With r2SCAN+D3(BJ)+SOC, we obtain for Cs2ThCl4Br2 (C2/m, no. 12) a mean atomic volume of 35 Å^3/atom.

Calculations on CaMg intermetallic (Pm-3m, no. 221) with DFT-HSE06 yield a calculated energy band gap of 0.0 eV.